transition-state theory on optB88-vdW//r²SCAN+rVV10 (no better than guessing on published processes) run on pristine TiN(100) against an amorphous SiO2 surface carrying 4.1 OH groups per nm², initial uptake of bis(cyclopentadienyl)ruthenium after the inhibitor butylphosphonic acid (100 Pa; a full layer wherever it stays), precursor pressure of 10 Pa (remark: r2SCAN+rVV10 missed its lab check on sticking probabilities; first steps on ideal surfaces, not a film's selectivity; one patch of a glass that a learned potential made; the slab has a lower form; this approach missed its lab check on selectivity; uptake on TiN(100) may be too low) finished: log₁₀ of the uptake selectivity ratio, TiN(100) over SiO2, at 150 °C = -80.8, log₁₀ of the uptake selectivity ratio, TiN(100) over SiO2, at 250 °C = -65.2, log₁₀ of the uptake selectivity ratio, TiN(100) over SiO2, at 350 °C = -54.5